DFT results

Compound & Symmetry & Method & Result \\
\hline
PtAu & R-3m & DFT-r2SCAN & density 19.92 g/cm³; mean distance to the nearest neighbour 2.831 Å; lattice constant a 2.831 Å; lattice constant c 14.12 Å; mean distance from the Pt site to its 12 nearest neighbours 2.849 Å \\
RhCo$_2$CuAl$_4$ & #166 & DFT-r2SCAN & density 6.674 g/cm³; mean distance to the nearest neighbour 2.504 Å; lattice constant a 4.097 Å; lattice constant c 20.14 Å; mean distance from the Rh site to its 8 nearest neighbours 2.520 Å \\